DFT-LDA predicts that InGa2Al2As5 [R3m] has a volume of 23.3 Å³/atom.
PET-MAD-S 1.6 (machine-learned potential) predicts that Hf2V2CN3 [C2/m] has a bulk modulus of 270 GPa.
r²SCAN gives N substituting for C (site 1 of 4) in 8H-SiC [P63mc] (12.5% N) (remark: doubtful) a net spin moment of the cell of 0.337 μB and a largest spin moment on one atom of 0.043 μB.
GGA-PBEsol gives LiSrTiH6 [F-43m] a lattice constant a of 7.568 Å.
DFT-LDA gives a (11-20) slab of InGaAsSb [R3m] (4.4-Å-thick slab) a calculated smallest direct gap of 1.513 eV.
GGA-PBEsol predicts that neutral V_Zr (site 1 of 2) in HfZr2TiO8 [Pm] (24 atoms per supercell, pure elements as reference) has a formation energy of 14.07 eV.
GGA-PBE gives SnGe [Fmmm] a density of states within about 0.2 eV of the Fermi level of 0.397 states/eV per atom and a mean Fermi velocity of 8.881 10⁵ m/s.
GGA-PBEsol gives a (0001)-oriented slab of Li (≈10 Å thick, Li → Ag substitution at the outermost Li sites) a mean distance to the nearest neighbour of 2.677 Å, a height between the outermost atoms of 6.571 Å and a distance from a replaced site to the nearest atom of the rest of the film of 2.677 Å.
rigid-ion Morse (force field) predicts that Zn2SnGeO6 [C2/m] has a transverse speed of sound in a polycrystal of 3.617 km/s and an elastic Debye temperature of 531.9 K.
rSCAN gives a (10-10) slab of h-MgO (15.2-Å-thick slab) an electron affinity of 1.96 eV. When MgO (Fm-3m) is measured, the electron affinity is 1 eV.
GGA-PBE predicts that a (110) slab of IrCo3 [Cmc2_1] (8.7-Å-thick slab) has a mean distance to the nearest neighbour of 2.467 Å, a distance between the film's outermost nuclei of 7.492 Å and a shortest distance between two atoms of 2.409 Å.
PBE+U gives PbCaTi2O6 [Pmm2] (remark: doubtful: it relaxed to a cell whose proportions differ from the given one's by over 8%) a calculated widest gap near the Fermi level of 2.353 eV and a calculated gap between filled and empty levels of 2.353 eV.
DFT-LDA predicts that Mg2CdZnSO3 [Pm] has a formation energy of -1.91 eV/atom.
GGA-PBEsol predicts that the (100) surface of In2AlAs3 [I-4m2] (6.3 Å film) has an electron affinity of 4.76 eV.
WC predicts that a (001) slab of ZnSnO3 [C2/m] (7.6-Å-thick slab) has an ionization potential of 7.56 eV.
HSE06@PBE gives a 2D sheet of SnGeSe2 [P2_1/m] (2 ML) a calculated smallest direct gap of 1.514 eV.